Calculated properties

Calculations on an In atom (bonded to 6 O; 2.71 Å from the defect) at interstitial H (charge +1; as a hydroxyl; nearest metals In at 2.7 Å, In at 2.8 Å, Zn at 2.8 Å, In at 2.9 Å and In at 3.1 Å) in amorphous In-Zn-O with In:Zn = 2:1 with DFT-r2SCAN (remark: such values missed their lab check, which had only other elements; a learned potential made the glass) yield a QCC C_Q for In-115 of -256 MHz and an asymmetry parameter η of the electric field gradient tensor of 0.44. Calculations on a Cl_Te-H_i pair in sphalerite ZnTe (charge 0, C2v symmetry, local vibrational mode: the 2nd highest of 4, a bend or wag of H across its bonds to Zn and Zn) with DFT-r2SCAN yield a Δω_harm (H→D at the defect) of -199.4 cm⁻¹, a harmonic H/D frequency ratio with the defect's H replaced by D of 1.397 and a harmonic wave-number shift on replacing ³⁵Cl by ³⁷Cl at the defect's Cl of -0.4 cm⁻¹. Calculations on the breakup of surface-bound RuCl2(CO)3 into adsorbed RuCl2(CO)2 and CO fragments on the (0001) face of ruthenium already carrying 3.9 CH3 per square nanometer (simulation cell of 1.02 nm² in the surface plane) with RPBE//rev-vdW-DF2 yield a saddle-point energy with respect to the gaseous reactant of -1.57 eV and a coverage-induced shift of the transition-state energy from its clean-surface value, both relative to the gas phase of 0.93 eV. With DFT-HSE06, we obtain for Al on Si's site next to interstitial H in alpha-quartz SiO2 [P3221] (net spin 1 μB at charge +1 and 0 μB at charge 0) a mass-weighted lattice relaxation ΔQ between the +1 and 0 charge states of 2.43 amu^½ Å and a largest shift in atomic position between the relaxed +1 and 0 charge states of 0.25 Å. Calculations on gaseous TaF3(NH2) (name: amidotrifluorotantalum) with binary-encounter-Bethe (BEB) theory on G0W0 levels//ωB97X-D3(BJ) (remark: not checked against measurements) yield a total cross section for ionization by electron impact at 8 eV of 0.0271 Å², a total cross section for ionization by electron impact at 10 eV of 0.219 Å², a total cross section for ionization by electron impact at 12 eV of 0.483 Å², a total cross section for ionization by electron impact at 15 eV of 0.990 Å², a total cross section for ionization by electron impact at 20 eV of 2.92 Å² and a total cross section for ionization by electron impact at 30 eV of 6.09 Å². Calculations on splitting of CCHCH2CHCCHCO* into co-products CHCCHCH2CHC* and CO* on the (111) face of platinum with rev-vdW-DF2 (remark: not checked against measurements) yield a ΔEr (each adsorbed species calculated separately) of -0.30 eV. Calculations on Cl on S's site beside Cl on S's site in the same plane in free-standing monolayer 2H-MoS2 with r2SCAN+rVV10 (remark: not checked against measurements) yield a neutral formation energy from Cl2 gas and α-S of 1.66 eV. Calculations on Ti_Al at the Al3Sc(111)//Ru(0001) CSL interface (1 solute per 0.87 nm², 3:13 surface unit cell match, twist angle 16.1°, Ru strain 2.7% and 2.7%) with DFT-r2SCAN (remark: this method missed its lab check; an idealized interface, with no sites tried inside the Ru; the conductor would break within itself first) yield a solute-induced change in the work of separation per solute atom in the Rice-Wang model, solute on the Ru side after fracture (negative = embrittling) of 0.14 eV and a segregation-induced change in ideal work of fracture per unit area, solute ending up on the Ru fracture surface of 0.03 J m⁻².